{"compound": "Ni₂ZnAl₂", "space_group": "P3̄m1, no. 164", "system": "neutral aluminum-site vacancy, supercell size: 30 atoms, reference: pure elements", "method": "SCAN", "remark": "doubtful: it includes the strain energy of another functional's geometry", "formation energy E_f [eV]": 3.45}
{"compound": "SrZn", "space_group": "Pnma, no. 62", "method": "GGA-PBEsol", "formation enthalpy [eV/atom]": -0.16}
{"compound": "HfTe₄", "space_group": "P4/mcc, no. 124", "method": "r²SCAN", "K0 [GPa]": 29}
{"compound": "MnAgZn", "space_group": "P4/nmm, no. 129", "system": "(100) surface plane, 4.2 Å thin film", "method": "LDA", "remark": "doubtful: the cell's symmetry or starting geometry may have kept it from a lower structure", "work function Φ [eV]": 3.62}
{"compound": "Y2CoZn", "space_group": "Fm-3m", "system": "neutral Y vacancy, 32-atom cell, from the pure elements", "method": "r²SCAN", "remark": "doubtful: the cells may be in different spin or electronic states, so their differences needn't come from the stated change", "formation energy E_f [eV]": 2.91}
{"compound": "Mg₄Te₃S", "space_group": "Amm2, no. 38", "method": "GGA-PBEsol", "average electron effective mass [m0]": 0.23}
{"compound": "Ag₃Cu₂Al₃", "space_group": "R3m, no. 160", "system": "(112̄0) surface plane, 4.2 Å thin film", "method": "BEEF-vdW", "remark": "doubtful: it includes the strain energy of another functional's geometry", "surface energy σ [J m-2]": 0.99}
{"compound": "KNaMnH₆", "space_group": "F4̄3m, no. 216", "method": "LDA (VWN)", "theoretical energy gap [eV]": 1.83}
{"compound": "CaRh₂GeP", "space_group": "I4mm, no. 107", "system": "indium at the germanium position, dopant: In, 20%", "method": "r²SCAN", "density of states within about 0.4 eV of the Fermi energy [states/eV per atom]": 0.444}
{"compound": "K₆MnTe₄", "space_group": "P6₃mc, no. 186", "system": "neutral tellurium-site vacancy (8-fold site), simulation box of 44 atoms", "method": "GGA-PBEsol", "total magnetization of the cell [μB]": 20, "maximum spin magnetic moment on a single atom [μB]": 4.269}
{"compound": "GdLuO₃", "space_group": "Pnma, no. 62", "system": "(001) surface plane, 5.6 Å thin film", "method": "HISS", "ionisation energy [eV]": 6.89}
{"compound": "FeNi₃P₂", "space_group": "C2/c, no. 15", "system": "(001) surface plane, 10.3 Å thin film", "method": "r²SCAN", "remark": "doubtful", "surface energy σ [J m-2]": 1.40}